First-principles data

* lone rhodium adatom at an A step on Rh(111) whose edge has antimony in every second site: transition-state theory on PBEsol (remark: the same calculation in r2SCAN+rVV10 missed its lab check on barriers; the adatom is metastable, as it's lower once it enters or rearranges the surface; the added element's arrangement is assumed; the prefactor is assumed, and may be tenfold off; only a scale, as the barrier is under 3 kT) push-out rate per path for descending the step at 25 °C 1.6e+12 s⁻¹, push-out rate per path for descending the step at 100 °C 1.7e+12 s⁻¹, push-out rate per path for descending the step at 250 °C 1.7e+12 s⁻¹, push-out rate per path for descending the step at 400 °C 1.7e+12 s⁻¹
* single Ru adatom at a square-microfacet (A-type) step on the Cu(111) surface: transition-state theory on r²SCAN+rVV10 (remark: this method missed its lab check on barriers; the adatom is metastable, as it's lower once it enters or rearranges the surface; the prefactor is assumed, and may be tenfold off) push-out rate per path for descending the step at 25 °C 5.4e+09 s⁻¹, push-out rate per path for descending the step at 100 °C 1.7e+10 s⁻¹, push-out rate per path for descending the step at 250 °C 6e+10 s⁻¹
* single Ir adatom at a B-type step on Ir(111) with Zn in every other edge site: transition-state theory on PBEsol with r²SCAN+rVV10's prefactor (remark: the same calculation in r2SCAN+rVV10 missed its lab check on barriers; the adatom is metastable, as it's lower once it enters or rearranges the surface; the added element's arrangement is assumed; the prefactor is assumed, and may be tenfold off) push-out rate per path for descending the step at 25 °C 3.5e+07 s⁻¹, push-out rate per path for descending the step at 100 °C 3.2e+08 s⁻¹, push-out rate per path for descending the step at 250 °C 4.1e+09 s⁻¹, push-out rate per path for descending the step at 400 °C 1.7e+10 s⁻¹